First-principles data

## tetragonal strontium calcium copper oxide (SrCaCu₂O₄) in #123, -3% equibiaxial strain in (110), other strain components zero
DFT (PBEsol) results
mean distance to the nearest neighbour: 2.046 Å
shortest distance from Sr to its first shell of neighbours: 2.540 Å
longest distance from Sr to its first shell of neighbours: 2.540 Å

## Nb2CP in P63/mmc
DFT-LDA results
density of states within about 0.2 eV of the Fermi level: 0.314 states/eV per atom

## EuSrTi2O6 in I-42m, -1% biaxial strain in the (100) plane
MACE-MPA-0 (machine-learned potential) results
energy relative to the unstrained cell: 2.676 meV/atom
mean in-plane stress, positive in tension: -3.551 GPa

## SrCaGaTaO6 in I-4
HSE06@PBE results
calculated smallest direct gap: 6.128 eV

## tetragonal ordered AlAs₀.₅Sb₀.₅ in #115
WC results
elastic constant C13: 47.01 GPa
elastic constant C33: 92.45 GPa
elastic constant C44: 42.56 GPa
Poisson's ratio (Hill average): 0.273
Vickers hardness (empirical estimate): 5.051 GPa
longitudinal speed of sound in a polycrystal: 5.159 km/s

## tetragonal ordered Mg₀.₅Zn₀.₅O in #122, (100) plane strained biaxially by -1%
HSE06@PBE results
calculated band gap: 3.79 eV
lab value: Mg0.5Zn0.5O (alloy): band gap = 4.5 eV (film, metastable solid solution)

## orthorhombic intermetallic AuNi₃Sn₄ in #51
DFT (PBEsol) results
energy of formation: -0.27 eV per atom

## orthorhombic ordered Sn₀.₅Ge₀.₅O₂ in #65, under uniaxial strain of +1.6% in the [100] direction, other dimensions fixed
DFT (PBE) results
energy relative to the unstrained cell: 3.075 meV/atom
uniaxial stress, positive in tension: 5.902 GPa

## orthorhombic ordered SnS₀.₅Se₀.₅ in #31, (010) plane strained biaxially by +1%
rev-vdW-DF2 results
lattice constant a: 4.152 Å
lattice constant b: 11.46 Å
lattice constant c: 4.459 Å
density: 5.455 g/cm³
mean distance to the nearest neighbour: 2.712 Å
shortest distance from Sn to its first shell of neighbours: 2.639 Å

## tetragonal intermetallic MnFePt₃Ni₃ in #115, +3% equibiaxial strain in (001), other strain components zero
DFT (PBE) results
mean distance to the nearest neighbour: 2.649 Å
shortest distance from Mn to its first shell of neighbours: 2.730 Å
longest distance from Mn to its first shell of neighbours: 2.786 Å

## Pb2NbSnO6 in P4/mmm
DFT-LDA results
energy of formation: -2.02 eV per atom

## tetragonal potassium lanthanum magnesium oxide (KLaMg₂O₄) in #123
HSE06@PBE results
calculated band gap: 2.60 eV